{"formula": "cubic Al (aluminium)", "sg": "Fm-3m", "case": "(111) cleavage through a layer of substitutional Ir on Al sites, Ir areal density 3.63 nm⁻², i.e. 1 per 4 in-plane primitive cells, uncharged cell, interlayer spacing 2.30 Å at the cut", "xc": "RPBE on rescaled r²SCAN geometries", "remark": "the same calculation in r2SCAN missed its lab check", "segregation energy per Ir atom from the bulk to the relaxed fracture surface (negative for an embrittler) [eV]": 0.22, "change in relaxed work of separation ΔW_sep/W_sep,0 relative to the pure crystal [%]": 8.1}